Calculated properties

We ran PBEsol on BaPdSn₃ [I4mm] and found that its electronic density of states near the Fermi level (within about 0.2 eV) is 0.348 states/eV per atom.
When Ag2Si3 [P-3m1] is calculated with SCAN, the electronic density of states near the Fermi level (within about 0.2 eV) is 0.259 states/eV per atom.
When Pb₂ZnHgTe₄ [P2/m] is calculated with HSE06, the electronic density of states near the Fermi level (within about 0.2 eV) is 0.130 states/eV per atom.
We ran vdW-DF2 on Cr₂Co₂C [R-3m] and found that its electronic density of states near the Fermi level (within about 0.2 eV) is 1.391 states/eV per atom, its degree of spin polarisation around EF is -21.62 % and its largest atomic spin magnetic moment is 1.459 μB.
When TiMn₄Al [F-43m] (-4.5% isotropic strain within the (111) plane) is calculated with SG4, the electronic density of states near the Fermi level (within about 0.2 eV) is 1.132 states/eV per atom, the strain energy per atom is 62.50 meV atom⁻¹ and the average in-plane normal stress (+ tensile, − compressive) is -19.50 GPa.
We ran r2SCAN+rVV10 on Co₂InAg₃Cu₄ [Amm2] and found that its electronic density of states near the Fermi level (within about 0.2 eV) is 0.430 states/eV per atom, its degree of spin polarisation around EF is -26.02 % and its largest atomic spin magnetic moment is 1.873 μB.
When V₂Pt₃ [Immm] is calculated with OFR2, the electronic density of states near the Fermi level (within about 0.2 eV) is 0.829 states/eV per atom.
When ScMnPt₂ [P4/mmm] is calculated with PBEsol, the electronic density of states near the Fermi level (within about 0.2 eV) is 0.423 states/eV per atom, the average electron speed at the Fermi level is 4.154 10⁵ m/s, the degree of spin polarisation around EF is -86.19 %, the G_VRH is 84.26 GPa, the VRH Young's modulus is 218.9 GPa and the second-order elastic constant C11 is 255.6 GPa.
We ran AM05 on Sr2Ti2Sb2OF2 [I4/mmm] and found that its electronic density of states near the Fermi level (within about 0.2 eV) is 0.417 states/eV per atom.
When BaLuCuFeO₅ [P4mm] is calculated with PBEsol (remark: not the ground state), the electronic density of states near the Fermi level (within about 0.2 eV) is 0.257 states/eV per atom, the degree of spin polarisation around EF is -13.87 % and the largest atomic spin magnetic moment is 3.407 μB.
When SrSnS3 [Pm-3m] is calculated with TM, the electronic density of states near the Fermi level (within about 0.2 eV) is 0.402 states/eV per atom.
We ran PBEsol+SOC on CdSr₂RhO₅ [Immm] and found that its electronic density of states near the Fermi level (within about 0.2 eV) is 0.310 states/eV per atom.